Computed values

crystal, case, method, remark, E(TS) − E(adsorbed reactants) [eV], transition state energy ETS referenced to the non-interacting reactants [eV], transition-state energy relative to the adsorbed products [eV], overall energy barrier including desorption (largest rise from any state to a subsequent one) [eV]
α-cristobalite SiO2(101) with 4.9 single silanols per nm², "reaction O-Ti(OMe)3* + H2O → O-Ti(OH)(OMe)2* + MeOH (co-reactant's ligand exchange; following O-H* + Ti(OMe)4 → O-Ti(OMe)3* + MeOH; the grafted Ti is bonded to one O and one OH of the surface), 1.63 nm² cell", HSE06-D3(BJ)//r²SCAN+rVV10, r2SCAN+rVV10 missed its lab check on barriers, 0.36, -0.38, 0.23, 0.80